Simulation summary

[LAK on r²SCAN geometries] a-GaZnO (Ga:Zn = 2:1), O atom (bonded to 2 Ga and 1 Zn at 1.84 to 1.95 Å), quenched, defect-free, sample ID 3 (remark: such values missed their lab check; a learned potential made the glass): ¹⁷O quadrupole coupling C_Q (eQV_zz/h) = 4.86 MHz
[HSE06 on r²SCAN geometries] a-In–Ga–Zn–O with cation ratio In:Ga:Zn = 3:2:1, O atom (bonded to 1 Ga and 3 Zn; 2.98 Å from the defect) at interstitial H (charge +1; as a hydroxyl; nearest metals Ga at 2.4 Å, Zn at 2.5 Å, Ga at 2.8 Å, Zn at 2.9 Å and Ga at 3.1 Å) (remark: such values missed their lab check; a learned potential made the glass): ¹⁷O quadrupole coupling C_Q (eQV_zz/h) = -2.15 MHz
[HSE06 on r²SCAN geometries] a-GaZnO (Ga:Zn = 1:1), O atom (bonded to 1 Ga and 2 Zn; 3.14 Å from the defect) at interstitial H (charge +1; as a hydroxyl; nearest metals Zn at 2.4 Å, Zn at 2.4 Å, Zn at 2.6 Å, Ga at 2.7 Å and Zn at 2.7 Å) (remark: such values missed their lab check; a learned potential made the glass; includes a lasting rearrangement of the glass): ¹⁷O quadrupole coupling C_Q (eQV_zz/h) = 4.32 MHz
[LAK on r²SCAN geometries] amorphous In-Ga-Zn oxide (In:Ga:Zn = 1:4:1), O atom (bonded to 1 Ga and 2 Zn at 1.81 to 1.98 Å), defect-free, quenched sample 5 (remark: such values missed their lab check; a learned potential made the glass; the sign means little, as η is near 1): ¹⁷O quadrupole coupling C_Q (eQV_zz/h) = -4.50 MHz
[r²SCAN] amorphous In-Ga oxide (In:Ga = 1:5), O atom (bonded to 1 In and 2 Ga; 3.04 Å from the defect) at interstitial H (charge -1; as a hydroxyl; nearest metals Ga at 2.4 Å, Ga at 2.7 Å, In at 2.7 Å, Ga at 2.8 Å and In at 3.2 Å) (remark: such values missed their lab check; a learned potential made the glass; it may ionize in a larger cell; metals trap two of the electrons, and in HSE06 such forms are almost never as stable as charge +1; the sign means little, as η is near 1): ¹⁷O quadrupole coupling C_Q (eQV_zz/h) = -4.39 MHz, quadrupole asymmetry parameter η = 0.99
[LAK on r²SCAN geometries] a-GaZnO (Ga:Zn = 5:1), O atom (bonded to 2 Ga and 1 Zn; 3.64 Å from the defect) at interstitial H (charge -1; as a hydroxyl; nearest metals Ga at 2.4 Å, Ga at 2.5 Å, Ga at 2.6 Å, Ga at 2.6 Å and Ga at 2.9 Å) (remark: such values missed their lab check; a learned potential made the glass; metals trap two of the electrons; includes a lasting rearrangement of the glass): ¹⁷O quadrupole coupling C_Q (eQV_zz/h) = 4.21 MHz
[r²SCAN] a-In–Ga–Zn–O with cation ratio In:Ga:Zn = 2:3:1, O atom (bonded to 1 In and 1 Ga; 3.86 Å from the defect) at interstitial H (charge +1; as a hydroxyl; nearest metals Ga at 2.6 Å, In at 2.7 Å, In at 2.7 Å, Zn at 3.2 Å and Ga at 3.2 Å) (remark: such values missed their lab check; a learned potential made the glass; includes a lasting rearrangement of the glass): ¹⁷O quadrupole coupling C_Q (eQV_zz/h) = -6.19 MHz, quadrupole asymmetry parameter η = 0.70
[HSE06 on r²SCAN geometries] a-In–Ga–Zn–O with cation ratio In:Ga:Zn = 5:1:3, O atom (bonded to 4 In; 2.70 Å from the defect) (the lower in coupling of 2 such) at an O vacancy holding one H (charge -1; as H on metal; the missing O was bonded to 4 In; nearest metals In at 1.8 Å, In at 1.9 Å, In at 2.1 Å, In at 2.8 Å and Ga at 3.7 Å) (remark: such values missed their lab check; a learned potential made the glass; it may ionize in a larger cell; metals trap two of the electrons, and in HSE06 such forms are almost never as stable as charge +1): ¹⁷O quadrupole coupling C_Q (eQV_zz/h) = -3.87 MHz
[LAK on r²SCAN geometries] a-InGaO (In:Ga = 1:1), O atom (bonded to 3 In and 1 Ga; 3.21 Å from the defect) at an O vacancy holding one H (charge +1; as H on metal; the missing O was bonded to 2 In and 2 Ga; nearest metals Ga at 1.6 Å, In at 2.2 Å, In at 2.3 Å, Ga at 2.6 Å and Ga at 3.6 Å) (remark: such values missed their lab check; a learned potential made the glass): ¹⁷O quadrupole coupling C_Q (eQV_zz/h) = -2.76 MHz
[HSE06 on r²SCAN geometries] a-InGaO (In:Ga = 1:2), O atom (bonded to 1 In and 2 Ga; 2.83 Å from the defect) at an O vacancy (charge +2; the missing O was bonded to 2 In and 2 Ga; nearest metals In at 2.0 Å, Ga at 2.3 Å, Ga at 2.4 Å, In at 2.5 Å and In at 3.5 Å) (remark: such values missed their lab check; a learned potential made the glass): ¹⁷O quadrupole coupling C_Q (eQV_zz/h) = 5.54 MHz
[LAK on r²SCAN geometries] a-InGaO (In:Ga = 2:1), O atom (bonded to 2 In and 1 Ga; 3.71 Å from the defect) at an O vacancy holding one H (charge -1; as H on metal; the missing O was bonded to 3 In and 1 Ga; nearest metals In at 1.9 Å, Ga at 2.1 Å, In at 2.1 Å, In at 2.6 Å and In at 3.3 Å) (remark: such values missed their lab check; a learned potential made the glass; the structure isn't a minimum in HSE06; it may ionize in a larger cell; metals trap two of the electrons, and in HSE06 such forms are almost never as stable as charge +1): ¹⁷O quadrupole coupling C_Q (eQV_zz/h) = 4.83 MHz
[LAK on r²SCAN geometries] a-GaZnO (Ga:Zn = 1:5), O atom (bonded to 1 Ga and 2 Zn; 3.94 Å from the defect) at an O vacancy holding one H (charge -1; as H on metal; the missing O was bonded to 4 Zn; nearest metals Zn at 1.6 Å, Zn at 1.8 Å, Zn at 1.8 Å, Zn at 2.5 Å and Zn at 3.4 Å) (remark: such values missed their lab check; a learned potential made the glass; metals trap two of the electrons, and in HSE06 such forms are almost never as stable as charge +1): ¹⁷O quadrupole coupling C_Q (eQV_zz/h) = -4.54 MHz
[HSE06 on r²SCAN geometries] InGaZnO4 with an amorphous structure, O atom (bonded to 1 In and 3 Zn; 3.02 Å from the defect) at interstitial H (charge +1; as a hydroxyl; nearest metals Zn at 2.6 Å, In at 2.6 Å, Ga at 2.6 Å, In at 2.7 Å and Zn at 2.8 Å) (remark: such values missed their lab check; a learned potential made the glass; includes a lasting rearrangement of the glass): ¹⁷O quadrupole coupling C_Q (eQV_zz/h) = -2.62 MHz
[LAK on r²SCAN geometries] amorphous Ga-Zn oxide (Ga:Zn = 1:2), O atom (bonded to 1 Ga and 3 Zn; 2.61 Å from the defect) at interstitial H (charge +1; as a hydroxyl; nearest metals Ga at 2.4 Å, Zn at 2.5 Å, Zn at 2.5 Å, Zn at 2.7 Å and Zn at 2.7 Å) (remark: such values missed their lab check; a learned potential made the glass; includes a lasting rearrangement of the glass): ¹⁷O quadrupole coupling C_Q (eQV_zz/h) = 2.32 MHz
[HSE06 on r²SCAN geometries] a-In–Ga–Zn–O with cation ratio In:Ga:Zn = 1:1:2, O atom (bonded to 2 Ga and 1 Zn; 2.91 Å from the defect) at an O vacancy holding one H (charge -1; as H on metal; the missing O was bonded to 2 Ga and 1 Zn; nearest metals Ga at 1.5 Å, Ga at 1.7 Å, Zn at 2.1 Å, Zn at 3.2 Å and Zn at 3.4 Å) (remark: such values missed their lab check; a learned potential made the glass; metals trap two of the electrons, and in HSE06 such forms are almost never as stable as charge +1): ¹⁷O quadrupole coupling C_Q (eQV_zz/h) = 5.34 MHz
[LAK on r²SCAN geometries] a-In–Ga–Zn–O with cation ratio In:Ga:Zn = 1:3:6, O atom (bonded to 1 In, 1 Ga and 1 Zn; 3.06 Å from the defect) at an O vacancy holding one H (charge +1; as H on metal; the missing O was bonded to 1 Ga and 3 Zn; nearest metals Zn at 1.7 Å, Zn at 2.1 Å, Ga at 2.7 Å, Zn at 2.7 Å and Ga at 3.5 Å) (remark: such values missed their lab check; a learned potential made the glass): ¹⁷O quadrupole coupling C_Q (eQV_zz/h) = 4.14 MHz